Calculated properties

compound	space group	functional	remark	energy of mixing from Zr2Pt2GaAl and Zr2Ir2GaAl in the P-6m2 structure [meV/atom]
Zr$_4$IrPt$_3$Ga$_2$Al$_2$	Imm2, no. 44	PET-OMAD-S (machine-learned potential)	doubtful: the cell and its end members may not have kept one structure	-3.190